Computed values

[GGA-PBEsol] Ti5Cu4Al (P4/mmm): density of states within about 0.2 eV of the Fermi level = 1.183 states/eV per atom
[LDA] Ta2GaSe2 (R-3m): density of states within about 0.2 eV of the Fermi level = 0.442 states/eV per atom
[SCAN] TiPt2SSe5 (P3m1): density of states within about 0.2 eV of the Fermi level = 0.135 states/eV per atom
[HSE] monoclinic ordered ZnGa0.5Al0.5 (#12) (remark: doubtful: it relaxed to a cell whose proportions differ from the given one's by over 8%): density of states within about 0.2 eV of the Fermi level = 0.282 states/eV per atom, mean Fermi velocity = 14.54 10⁵ m/s
[rMS-RPBEl] orthorhombic Fe3Ni (#65): density of states within about 0.2 eV of the Fermi level = 0.859 states/eV per atom, mean Fermi velocity = 3.421 10⁵ m/s, spin polarisation near the Fermi level = -28.79 %, largest spin moment on one atom = 2.563 μB
[SG4] AgCuCoSn (Pmmm), +4.5% shear strain between [010] and [100]: density of states within about 0.2 eV of the Fermi level = 0.643 states/eV per atom, mean Fermi velocity = 3.628 10⁵ m/s, energy relative to the unstrained cell = 8.759 meV/atom, shear stress = 4.335 GPa
[HSE] hexagonal CN (#187): density of states within about 0.2 eV of the Fermi level = 0.117 states/eV per atom
[SCAN] YBi (Pm-3m), on the lattice of ScBi: density of states within about 0.2 eV of the Fermi level = 0.996 states/eV per atom
[r²SCAN] trigonal NiAg2Al3 (#156), using the NiAg2In3 cell parameters: density of states within about 0.2 eV of the Fermi level = 0.407 states/eV per atom
[GAM] rhombohedral Zr6Cr (#148): density of states within about 0.2 eV of the Fermi level = 1.385 states/eV per atom
[HSE] hexagonal LaCuPb (#186), +0.75% (10-10) biaxial strain: density of states within about 0.2 eV of the Fermi level = 0.144 states/eV per atom, energy relative to the unstrained cell = 0.991 meV/atom, mean in-plane stress, positive in tension = 0.824 GPa
[LDA] PtCd7 (Fm-3m): density of states within about 0.2 eV of the Fermi level = 0.311 states/eV per atom
[SG4] Ag8Li (P-3m1): density of states within about 0.2 eV of the Fermi level = 0.270 states/eV per atom
[LDA] trigonal TaV5 (#164): density of states within about 0.2 eV of the Fermi level = 1.661 states/eV per atom
[WC] TiCo (Pm-3m), -3.6% uniaxial strain along [111], other dimensions held: density of states within about 0.2 eV of the Fermi level = 1.169 states/eV per atom, mean Fermi velocity = 3.280 10⁵ m/s, spin polarisation near the Fermi level = 5.36 %, uniaxial stress, positive in tension = -11.30 GPa
[HSE] monoclinic Ca4Ni4Cd (#12): density of states within about 0.2 eV of the Fermi level = 0.362 states/eV per atom
[r²SCAN] rhombohedral Zr5Zn2C3 (#166): density of states within about 0.2 eV of the Fermi level = 0.517 states/eV per atom, shear modulus (Hill average) = 65.76 GPa, Young's modulus (Hill average) = 168.1 GPa, elastic constant C11 = 276.4 GPa, elastic constant C12 = 89.33 GPa, elastic constant C13 = 58.75 GPa
[GGA-PBEsol] tetragonal Ca2MgAg4Ga3 (#115): density of states within about 0.2 eV of the Fermi level = 0.467 states/eV per atom
[GGA-PBEsol] InGaAsSb (Pmmn), on the lattice of InAlAsSb (remark: doubtful): density of states within about 0.2 eV of the Fermi level = 0.414 states/eV per atom
[WC] AgInSe2 (P3m1) (remark: doubtful: the average over energy may be far from the value at the Fermi level itself, and can even change the other way): density of states within about 0.2 eV of the Fermi level = 0.190 states/eV per atom
[GGA-PBEsol] Ni5Sn (Cmmm), +3% biaxial strain in the (001) plane: density of states within about 0.2 eV of the Fermi level = 1.443 states/eV per atom, energy relative to the unstrained cell = 11.56 meV/atom, mean in-plane stress, positive in tension = 4.984 GPa
[GGA-PBEsol] tetragonal AuAlTeSe (#99), under 8 GPa pressure: density of states within about 0.2 eV of the Fermi level = 0.223 states/eV per atom
[revTPSS] β-Cr2N (P-31m), -2.4% uniaxial strain along [0001], other dimensions held: density of states within about 0.2 eV of the Fermi level = 0.989 states/eV per atom
[v2-sregTM] tetragonal Nb3Fe (#123): density of states within about 0.2 eV of the Fermi level = 0.844 states/eV per atom, mean Fermi velocity = 4.328 10⁵ m/s, spin polarisation near the Fermi level = 19.73 %, largest spin moment on one atom = 1.259 μB
[LDA+SOC] rutile vanadium(IV) oxide (#136): density of states within about 0.2 eV of the Fermi level = 0.665 states/eV per atom, largest spin moment on one atom = 0.893 μB, largest orbital moment on one atom, in size = 0.019 μB
[GGA-PBEsol] tetragonal HfRhNiZn (#119): density of states within about 0.2 eV of the Fermi level = 0.346 states/eV per atom, mean Fermi velocity = 5.747 10⁵ m/s
[HSE] tetragonal CuSbAs2 (#122), -3% (001) biaxial strain: density of states within about 0.2 eV of the Fermi level = 0.033 states/eV per atom
[HSE] MgGa6Al (P4/mmm), at 7.5 GPa (remark: doubtful: the k-mesh, or the interpolation on it, may be too coarse): density of states within about 0.2 eV of the Fermi level = 0.292 states/eV per atom
[GGA-PBEsol] rhombohedral CuPbH6 (#166): density of states within about 0.2 eV of the Fermi level = 0.139 states/eV per atom
[HSE03] hexagonal ditungsten trinitride, under 6 GPa pressure: density of states within about 0.2 eV of the Fermi level = 0.291 states/eV per atom
[HISS] orthorhombic Cu4Zn3 (#71), under 2.5 GPa pressure: density of states within about 0.2 eV of the Fermi level = 0.217 states/eV per atom
[BEEF-vdW] LiNbPt2 (P4/mmm), +2% biaxial strain in the (001) plane: density of states within about 0.2 eV of the Fermi level = 0.660 states/eV per atom, mean Fermi velocity = 4.890 10⁵ m/s, energy relative to the unstrained cell = 6.902 meV/atom, mean in-plane stress, positive in tension = 2.952 GPa